{"compound": "alpha-Al2O3", "space_group": "#167", "system": "pair made of Mg substituting for Al and F substituting for O, defect charge -1, electron spin 1/2, point symmetry ~C1", "method": "DD-PBE0 on HSE06 geometries", "remark": "this charge is never the stable one", "total spin-up minus spin-down population of the Al atoms [electrons]": 0.45, "total spin-up minus spin-down population of the F atoms [electrons]": 0.17, "total spin-up minus spin-down population of the Mg atoms [electrons]": 0.05, "total spin-up minus spin-down population of the O atoms [electrons]": 0.33}
{"compound": "wurtzite AlN", "space_group": "P63mc", "system": "C on N's site next to Ca on Al's site, charge -1, spin 1/2, about C3v symmetry", "method": "PBEsol on HSE06 geometries", "total spin-up minus spin-down population of the Al atoms [electrons]": 0.06, "total spin-up minus spin-down population of the C atoms [electrons]": 0.66, "total spin-up minus spin-down population of the Ca atoms [electrons]": 0.09, "total spin-up minus spin-down population of the N atoms [electrons]": 0.20}